DFT results

1. CaMgIn (P-62m): DFT (r2SCAN) unscreened plasma energy of free electrons 3.41 eV, least unscreened plasma energy over polarisations 1.16 eV, lowest plasmon 11.09 eV, plasmonic quality −ε1/ε2 at 633 nm 0.56, sunlight absorbed by an opaque piece 34 %, daylight through a 10 nm film 25 %
2. Pd8Cu2S (Immm): DFT (r2SCAN) unscreened plasma energy of free electrons 3.49 eV, least unscreened plasma energy over polarisations 3.19 eV, plasmonic quality −ε1/ε2 at 633 nm 0.31, sunlight absorbed by an opaque piece 36 %, daylight through a 10 nm film 25 %, width of hyperbolic range 0.00 eV
3. Ni2PdTe2 (C2/c): DFT (r2SCAN) unscreened plasma energy of free electrons 4.35 eV, least unscreened plasma energy over polarisations 3.11 eV, lowest plasmon 17.36 eV, plasmonic quality −ε1/ε2 at 633 nm 0.43, sunlight absorbed by an opaque piece 38 %, daylight through a 10 nm film 34 %
4. Ba6Sr2RhPt (Fm-3m): DFT (r2SCAN) unscreened plasma energy of free electrons 2.45 eV, lowest plasmon 5.32 eV, plasmonic quality −ε1/ε2 at 633 nm 0.26, sunlight absorbed by an opaque piece 48 %, daylight through a 10 nm film 45 %, mean interband ε2 from 800 to 2500 nm 21